TiHf₂N₃ in P3̄m1, trigonal by r²SCAN -> c-axis resistivity–mean free path product 9.350 10⁻¹⁶ Ω m²
beta-MoB2 in R-3m, +1.5% biaxial strain in the (0001) plane by r²SCAN -> c-axis resistivity–mean free path product 7.148 10⁻¹⁶ Ω m², strain energy E_s 7.884 meV/atom, average in-plane stress (tensile positive) 8.841 GPa
RuO₂ in P4₂/mnm, tetragonal, uniaxial strain ∥ [001]: +0.5% by r²SCAN -> c-axis resistivity–mean free path product 16.01 10⁻¹⁶ Ω m², strain energy E_s 0.336 meV/atom, tension-positive uniaxial stress 2.192 GPa
NbGa3 in I4/mmm by r²SCAN -> c-axis resistivity–mean free path product 42.47 10⁻¹⁶ Ω m²